Calculated properties

## orthorhombic NdFe10Si2 (Immm, no. 71)
r2SCAN results
compression modulus: 133 GPa

## ZrZn<sub>2</sub>O<sub>4</sub> (Pc, monoclinic)
r2SCAN results
crystal density: 5.83 g/cm3
energy relative to competing phases: 36 meV atom⁻¹
atomisation energy per atom: 5.36 eV atom⁻¹

## CrFe<sub>5</sub>Ni<sub>3</sub>Li<sub>6</sub>O<sub>15</sub> (P-1, triclinic)
HSE06 results
heat of formation: -1.86 eV atom⁻¹

## In<sub>2</sub>CoCuSe<sub>5</sub> (P1, triclinic)
r²SCAN+rVV10 results
crystal density: 5.97 g/cm3
energy relative to competing phases: 38 meV atom⁻¹
atomisation energy per atom: 3.59 eV atom⁻¹
DOS at E<sub>F</sub>: 0.13 per eV per atom

## KFeO2 (Pna21)
HSE06 results
net magnetization: 0.00 Bohr magnetons per atom

## ScIn5Al6O18 (Pmc21)
r2SCAN results
heat of formation: -2.71 eV atom⁻¹

## V<sub>2</sub>SnO<sub>5</sub> (C2/c, monoclinic)
r²SCAN+U results
crystal density: 5.57 g/cm3
energy relative to competing phases: 26 meV atom⁻¹

## TiHf<sub>2</sub>N<sub>4</sub> (I-42d, tetragonal)
r2SCAN results
calculated lowest direct bandgap: 0.74 eV

## WIn<sub>4</sub>O<sub>5</sub> (I4, tetragonal)
r2SCAN results
crystal density: 7.23 g/cm3
energy relative to competing phases: 117 meV atom⁻¹
atomisation energy per atom: 4.62 eV atom⁻¹
DOS at E<sub>F</sub>: 0.08 per eV per atom

## SnIr2O6 (Pmn21)
r²SCAN+rVV10 results
remark: the magnetic order is undecided
net magnetization: 0.01 Bohr magnetons per atom

## Ra2Sb (I4/mmm)
r²SCAN+rVV10 results
shear modulus of elasticity: 14 GPa
modulus of elasticity: 34 GPa

## BaSiH<sub>6</sub> (R-3m, rhombohedral)
r2SCAN results
heat of formation: -0.30 eV atom⁻¹